When Ni2TiSi in Fm-3m is calculated with DFT (PBE), the density is 6.59 g/cm³, the energy above competing phases is 108 meV/atom, the cohesive energy is 5.46 eV/atom and the states at Fermi level is 0.59 per eV per atom. When Ni₂PdBr₆ in C2/m is calculated with r2SCAN+rVV10, the density is 5.42 g/cm³ and the energy above competing phases is 23 meV/atom. We ran r2SCAN meta-GGA on Ca₉Si₃Sb₂ in Pnma and found that its density is 2.67 g/cm³, its energy above competing phases is 74 meV/atom and its cohesive energy is 3.43 eV/atom. We ran r2SCAN+rVV10 on NiIr₂Zn₅ in Pbam and found that its density is 12.33 g/cm³, its energy above competing phases is 19 meV/atom, its cohesive energy is 3.82 eV/atom and its states at Fermi level is 0.29 per eV per atom.